First-principles data

## CGa4Cl6O in R3m, at 1 GPa
DD-r²SCANH+SOC results
calculated E_g^dir: 4.756 eV

## NiPdSn2S6 in Cm
HSE06 results
calculated E_g^dir: 2.422 eV

## Li4OBr2 in I4/mmm
PBEsol results
calculated E_g^dir: 4.779 eV

## Pt4AsN7 in R3
HSE06 results
calculated E_g^dir: 1.052 eV

## AgVO3 in C2/m, on the lattice of AgTaO3
PBE0 results
calculated E_g^dir: 3.632 eV
median photon energy hν for optical transitions: 7.401 eV

## RhBO3 in R-3c
PBEsol+SOC results
calculated E_g^dir: 1.235 eV

## krypton in Fm-3m
GLLB-SC results
calculated E_g^dir: 12.98 eV
lab value: Kr (solid, Fm-3m): band gap = 11.61 eV

## Cd2PtO4 in Cmmm
r²SCAN results
calculated E_g^dir: 0.907 eV

## carbon disulphide in Pa-3, +1.6% biaxial strain in the (001) plane, other dimensions held
rev-vdW-DF2 results
calculated E_g^dir: 3.158 eV

## C6H2Br2N2O in P212121
HSE06+D3(BJ) results
calculated E_g^dir: 2.861 eV

## Sr2BiTaO6 in Amm2, on the lattice of Ba2BiTaO6
rSCAN results
calculated E_g^dir: 1.978 eV

## Ca3Mg2Li2P4 in P-3m1
GW (G0W0@HSE06) results
calculated E_g^dir: 3.455 eV
median photon energy hν for optical transitions: 5.725 eV

## SiCl4 in I-43m
DD-r²SCANH results
calculated E_g^dir: 10.64 eV

## BaNiO2 in P3121, spins 120° order
HSE06 results
calculated E_g^dir: 2.841 eV
max. atomic spin moment m_s: 1.635 Bohr magnetons

## Al4NPAs2 in P-4m2
HSE06 results
calculated E_g^dir: 1.443 eV
median photon energy hν for optical transitions: 5.902 eV

## Cd4ZnSTe4 in Cm
r²SCANh results
calculated E_g^dir: 1.583 eV

## Ca2GeS4 in P21/m, +2.4% uniaxial strain along [001]
revPBE0 results
calculated E_g^dir: 4.207 eV

## ScGe2BiTe5 in P3m1, -3% biaxial strain in the (0001) plane, other dimensions held
evGW0@r²SCAN results
calculated E_g^dir: 0.757 eV

## Li6AsBi in P-6m2
HSE06 results
calculated E_g^dir: 1.636 eV
direction-averaged hole mass m_h (harmonic mean): 0.309 m₀

## C6H8N10O10 in P-1, at 3 GPa
HSE06+D3 results
calculated E_g^dir: 3.367 eV

## Ag3CuSe2 in R32, -1% biaxial strain in the (11-20) plane
HSE03 results
calculated E_g^dir: 0.618 eV
energy relative to the unstrained structure: 1.171 meV atom⁻¹
mean in-plane stress (negative in compression): -0.867 GPa

## Pb4Cd2TeSSe4 in C2, +1.6% biaxial strain in the (100) plane, other dimensions held
GW (G0W0@r²SCAN) results
calculated E_g^dir: 1.117 eV

## Ni4SnSiO8 in F-43m, spins tetrahedral
LDA results
calculated E_g^dir: 0.426 eV

## C9H9ClO3 in P21, at 0.5 GPa
RS-DDH results
calculated E_g^dir: 5.931 eV